With SevenNet-l3i5 (machine-learned potential), we obtain for MnPt (Pm-3m, #221) (remark: not the ground state; without LO-TO splitting) a top optical phonon of 192 cm⁻¹. Calculations on ordered SnSi0.5Ge1.5N4 (Cm, #8) with PBEsol yield a mean distance from the Sn site to its first shell of neighbours of 2.084 Å. Calculations on ordered Zr0.125Ti0.875N (C2/m, #12) (ε_biax = +0.5% in the (001) plane) with vdW-DF-C09 yield a density of states within about 0.4 eV of the Fermi level of 0.395 states/eV per atom. With PET-OMAD-S (machine-learned potential), we obtain for ordered In0.75Ga0.25P0.25As0.75 (Pmm2, #25) (ε_biax = -2% in the (001) plane) an energy relative to the unstrained cell of 5.337 meV/atom and a mean in-plane stress, positive in tension of -1.651 GPa.